DFT results

We ran r²SCAN+rVV10 on the reaction Al(CH3)3(g) → Al(CH3)2* + CH3* (dissociative adsorption; the two halves go to neighbouring atoms of two dimers in one row) at whichever two nearby dimer atoms give the lowest path (bare Si and bare Si) on clean Si(001)-2×1 (2.36 nm² cell) (remark: a state with two lone dangling bonds may have a lower, spin-polarized form) and found that its equilibrium length of the product's newly created Al-Si bond is 2.45 Å and its equilibrium length of the product's newly created C-Si bond is 1.89 Å.